Si(100)-(2×1):H with one H per dimer atom, reaction Ru(PhEt)(Et-chd) → Ru(PhEt)* + Et-chd (Ru(PhEt)(Et-chd) = (1-ethyl-1,4-cyclohexadiene)(ethylbenzene)ruthenium), at a gas pressure of 10 Pa, in a 1.18 nm² simulation cell by transition-state theory on optB88-vdW//r2SCAN+rVV10 (remark: r2SCAN+rVV10 missed its lab check on sticking probabilities; a lower path may exist; from a constrained structure, not a true saddle; other bonds change too; with estimated vibrations) -> log10 of the net rate per site in s⁻¹ at 150 °C, ignoring competing reactions 1.1, log10 of the net rate per site in s⁻¹ at 250 °C, ignoring competing reactions 0.1, log10 of the net rate per site in s⁻¹ at 350 °C, ignoring competing reactions -0.6, log10 of the net rate per site in s⁻¹ at 450 °C, ignoring competing reactions -1.0
electron-attachment-induced cleavage of vapor-phase WF3Cl3 into neutral WF2Cl3 and the atomic fluorine anion by ωB97M-V//ωB97X-D3(BJ) (remark: not checked against measurements) -> thermodynamic threshold (T = 0 K) 0.59 eV
amorphous SiO2 film surface with an areal OH density of 4.1/nm², reaction C6H4N3* + H2 → benzotriazole + H* at a full inhibitor layer of benzotriazole (bound by benzotriazole + OH* → C6H4N3* + H2O; 2.1 per nm²), at a gas pressure of 10 Pa, in a 1.45 nm² simulation cell by transition-state theory on r2SCAN+rVV10 (remark: this method missed its lab check on layers' densities and losses; one patch of a glass that a learned potential made; the slab has a lower form) -> log10 of the net rate per site in s⁻¹ at 150 °C, ignoring competing reactions -16.0, log10 of the net rate per site in s⁻¹ at 250 °C, ignoring competing reactions -12.5, log10 of the net rate per site in s⁻¹ at 350 °C, ignoring competing reactions -10.1, log10 of the net rate per site in s⁻¹ at 450 °C, ignoring competing reactions -8.4
clean (110) surface of tungsten, reaction Zr(NMe2)4 → C8H23N4Zr* + H* (by C-H scission; Zr(NMe2)4 = tetrakis(dimethylamido)zirconium) at a full inhibitor layer of (dimethylamino)trimethylsilane (bound by SiMe3(NMe2) → SiC5H14N* + ½ H2; 2.0 per nm²), at a gas pressure of 10 Pa, in a 1.48 nm² simulation cell by transition-state theory on rev-vdW-DF2//r2SCAN+rVV10 (remark: not checked against measurements; a product has no bond to the surface, and might desorb; an unconfirmed saddle; the inhibitors move aside, over an unknown barrier; with estimated vibrations) -> log10 of the backward rate constant (s⁻¹) at 250 °C 12.7
hydroxylated m-ZrO2(-111) with 4.5 × 10¹⁴ bridging OH/cm², MoCl5 adsorbed on a full inhibitor layer of butanethiol (bound by BuSH + OH* → C4H9S* + H2O; 3.0 per nm²), at a gas pressure of 10 Pa, in a 1.33 nm² simulation cell by transition-state theory on HSE06-D3(BJ)//r2SCAN+rVV10 (remark: not checked against measurements; with estimated vibrations) -> log10 of the equilibrium fractional coverage by the intact molecule at 400 °C, ignoring reactions 0.0
Co_Mo–V_S complex in free-standing monolayer 2H-MoS2 by r2SCAN+rVV10 (remark: not checked against measurements) -> complex binding energy (isolated defects minus complex) for neutral pair from neutral constituents 1.92 eV
gas-phase reaction ZnH(tBu) → Zn + isobutane by r2SCAN-D4//PBE0-D3(BJ) (remark: not checked against measurements) -> heat of reaction at 298 K (ΔH, negative if exothermic) -42.2 kJ mol⁻¹
amorphous In-Ga-Zn oxide (In:Ga:Zn = 5:1:6), Ga atom (bonded to 5 O; 3.75 Å from the defect) at an O vacancy (charge +2; the missing O was bonded to 3 In and 1 Zn; nearest metals In at 2.4 Å, In at 2.5 Å, Zn at 2.7 Å, In at 2.9 Å and Zn at 3.1 Å) by r2SCAN meta-GGA (remark: such values missed their lab check; a learned potential made the glass) -> C_Q (e²qQ/h) of ⁷¹Ga -5.8 MHz, electric field gradient asymmetry parameter 0.70
addition reaction CrO2Cl2 + NH3 → CrO(NH2)(OH)Cl2 in the gas phase by transition-state theory with Eckart tunneling on ωB97M-V//ωB97X-D3(BJ) (remark: not checked against measurements; may be far slower at low pressure) -> common logarithm of the limiting high-pressure reaction probability per collision at 100 °C -24.7, common logarithm of the limiting high-pressure reaction probability per collision at 200 °C -20.5, common logarithm of the limiting high-pressure reaction probability per collision at 300 °C -17.6, common logarithm of the limiting high-pressure reaction probability per collision at 400 °C -15.6
tetragonal polymorph of ZrO2 (P42/nmc) with silicon replacing 9.38% of the host cations, no applied stress, one SQS realization with cell contents Zr29Si3O64 by r2SCAN+rVV10 -> effective coordination number of silicon 4.0, mean bond length of silicon atoms 1.669 Å, effective coordination number of zirconium 6.3, mean bond length of zirconium atoms 2.133 Å, effective coordination number of oxygen 2.8, mean bond length of oxygen atoms 2.045 Å
Mg-Ga compound MgGa2 (P6_3/mmc), crystal structure from r2SCAN by r2SCAN meta-GGA -> product of bulk resistivity and electron mean free path for current along a, with constant mean free path 15.5 ×10⁻¹⁶ Ω m², ρλ along the c axis at constant λ 22.3 ×10⁻¹⁶ Ω m², ρ_0λ from the directionally averaged conductivity in the constant-mean-free-path approximation 17.3 ×10⁻¹⁶ Ω m²
6-atom Ta cluster on the unpassivated (001) surface of β-Mo2N-type tetragonal W2N, before reaction with the surface by DFT (PBEsol) (remark: the same calculation in r2SCAN+rVV10 missed its lab check; a larger cell may hold a lower, longer shape; rests on an intact structure that is metastable against reacting with the surface; the surface is metastable, as it has a lower form) -> energy of the heaped or upright form less the flat-lying form 0.60 eV